Calculated properties

HSE gives amorphous Si69Y31 oxynitride with 18% N (remark: a learned potential made the glass) a calculated gap with tail states of 4.821 eV.

r2SCAN+rVV10 gives Si41.8O7.6N50.7 glass (remark: a learned potential made the glass) a mean Born charge (N) of -2.41 e, a mean Born charge (O) of -2.05 e and a mean Born charge (Si) of 3.29 e.

r2SCAN+rVV10 gives amorphous Sb17Te83 (remark: a learned potential made the glass; its conductivities tend to be high) a Cahill-Pohl minimum thermal conductivity at 300 K of 0.23 W/(m K), a Cahill-Pohl minimum thermal conductivity at high temperature of 0.23 W/(m K), a longitudinal speed of sound of 2.18 km/s and a transverse speed of sound of 1.16 km/s.

r2SCAN with HSE06's shift predicts that gallium-silicon-tellurium glass (8 at.% Ga, 29 at.% Si and 63 at.% Te) (remark: a learned potential made the glass; this method failed a lab check: Tauc gap, between like materials) has a calculated Tauc gap of 1.223 eV.

r2SCAN+rVV10 predicts that Hf25.8Ti4.4Al3.7O66 glass (remark: a learned potential made the glass) has a harmonic heat capacity (500 K) of 0.369 J/(g K) and a harmonic heat capacity (600 K) of 0.382 J/(g K).

r2SCAN+rVV10 predicts that SiN0.818 glass (ρ = 2.652 g/cm³) (remark: a learned potential made the glass) has a Young's modulus of 190.920 GPa, a mean coordination of 3.503, a mean bond length of 1.906 Å, a formation energy of -0.734 eV/atom and a pressure of -5.159 GPa.

r2SCAN+rVV10 predicts that SiN:H glass (46 at.% Si, 46 at.% N and 8 at.% H, ρ = 2.984 g/cm³) (remark: a learned potential made the glass) has a pressure of 3.4 GPa.

r2SCAN+rVV10 gives Al22.4B8.9Si7.3O61.5 glass (remark: a learned potential made the glass) a mean Born charge (Al) of 2.75 e, a mean Born charge (B) of 2.17 e, a mean Born charge (O) of -1.69 e and a mean Born charge (Si) of 3.18 e.

r²SCAN predicts that amorphous Zr80Cu20 (remark: a learned potential made the glass) has a harmonic heat capacity (500 K) of 0.287 J/(g K) and a harmonic heat capacity (600 K) of 0.288 J/(g K).

r2SCAN+rVV10 gives Ta24.6Zr4.7O70.8 glass (remark: a learned potential made the glass; this method failed its lab check; its conductivities tend to be low) a Allen-Feldman thermal conductivity (100 K) of 0.372 W/(m K), a Allen-Feldman thermal conductivity (150 K) of 0.500 W/(m K), a Allen-Feldman thermal conductivity (200 K) of 0.593 W/(m K), a Allen-Feldman thermal conductivity (250 K) of 0.661 W/(m K), a Allen-Feldman thermal conductivity (400 K) of 0.779 W/(m K) and a Allen-Feldman thermal conductivity (500 K) of 0.819 W/(m K).

r2SCAN+rVV10 predicts that Hf20Si10.2Al3.7O66 glass (remark: a learned potential made the glass; this method failed its lab check; its conductivities tend to be low) has a Allen-Feldman thermal conductivity at 300 K of 0.662 W/(m K) and a thermal diffusivity at 300 K of 0.298 mm²/s.

r2SCAN+rVV10 gives amorphous C90Si10 at 2.062 g/cm³ (remark: a learned potential made the glass) a harmonic heat capacity (100 K) of 0.166 J/(g K), a harmonic heat capacity (150 K) of 0.320 J/(g K), a harmonic heat capacity (200 K) of 0.480 J/(g K), a harmonic heat capacity (250 K) of 0.632 J/(g K), a harmonic heat capacity (300 K) of 0.772 J/(g K) and a harmonic heat capacity (400 K) of 1.01 J/(g K).

r2SCAN+rVV10 predicts that germanium-sulfur glass (45 at.% Ge and 55 at.% S) (remark: a learned potential made the glass; this method failed its lab check; its conductivities tend to be low) has a Allen-Feldman thermal conductivity (100 K) of 0.202 W/(m K), a Allen-Feldman thermal conductivity (150 K) of 0.227 W/(m K), a Allen-Feldman thermal conductivity (200 K) of 0.240 W/(m K), a Allen-Feldman thermal conductivity (250 K) of 0.247 W/(m K), a Allen-Feldman thermal conductivity (400 K) of 0.256 W/(m K) and a Allen-Feldman thermal conductivity (500 K) of 0.258 W/(m K).

r2SCAN+rVV10 predicts that amorphous Sb43S57 (remark: a learned potential made the glass) has a density of 4.193 g/cm³, a Young's modulus of 19.643 GPa, a mean coordination of 2.497, a mean bond length of 2.521 Å and a formation energy of -0.190 eV/atom.

HSE predicts that H on O's site in amorphous GeO2 (mean over sites) (remark: this method missed its lab check; a learned potential made the glass) has a vertical level above valence band (charge 0 to +1) of 1.29 eV, a vertical level below conduction band (charge 0 to +1) of 3.93 eV, a vertical level above valence band (charge -1 to 0) of 2.59 eV and a vertical level below conduction band (charge -1 to 0) of 2.65 eV.

r2SCAN+rVV10 predicts that Hf22.2La16.8O43.9N17.1 glass (remark: a learned potential made the glass) has a density of 7.99 g/cm³.